Compound & Case & Theory & Remark & Result \\
\hline
N vacancy near the Si3N4/polar-GaN interfaces & GaN(000-1)/a-Si3N4, N face, interface 2, 2.2 Å into a-Si3N4, site coordinated by 3 Si & r²SCAN & one site in one model; a metastable level in HSE06; the glass itself may hold the carrier; its rebonding leaves an atom further out short of a bond; not converged with the cell's size; the same calculation in HSE06 missed its lab check & trap energy ET − EV for the +2/+1 transition, with respect to the GaN valence band 0.65 eV \\
Ga dangling bond with three N back-bonds plus an added Cl atom near the interface between SiO2 and GaN(1-100) & 0.6 Å from interface 1 on the GaN side & HISS & one site in one model; a metastable level in HSE06; a lower structure may be missing; the passivant also bonds to other atoms; its depth differs with its charge; the same calculation in HSE06 missed its lab check & trap energy ET − EV for the +2/+1 transition, with respect to the GaN valence band 0.64 eV \\
V_O near the Al2SiO5/GaN(0001) interface & d = 4.0 Å into a-Al2SiO5 from interface 1 (GaN Ga face (0001) / Al2SiO5), site bonded to 2×Al + 1×Si & r²SCAN & one site in one model; a nearby site is lower; a lower state of another sort isn't counted; includes a wider rearrangement of the stack; a lower structure may be missing; the same calculation in HSE06 missed its lab check & trap energy ET − EV for the +2/0 transition, with respect to the GaN valence band 2.16 eV \\
Ga vacancy near the interface of coherently strained Al0.5Ga0.5N on GaN(0001) & GaN side of interface 1, the Ga-face (0001) of GaN facing Al0.5Ga0.5N, 6.2 Å in, 4 N neighbours & HISS & one site in one model; the defect moves or rebonds away from this site; the same calculation in HSE06 missed its lab check & trap energy ET − EV for the +4/+3 transition, with respect to the GaN valence band 0.55 eV; trap energy ET − EV for the +3/0 transition, with respect to the GaN valence band 0.99 eV \\
an O vacancy with added 2 H near the interface of Al2O3 on GaN(0001) & 0.8 Å into the amorphous Al2O3 from interface 1, the Ga face, (0001), of GaN against Al2O3 & HISS & one site in one model; the passivant doesn't stay bonded at the defect; a nearby site is lower; a lower state of another sort isn't counted; the same calculation in HSE06 missed its lab check & trap energy ET − EV for the +4/+2 transition, with respect to the GaN valence band 1.20 eV \\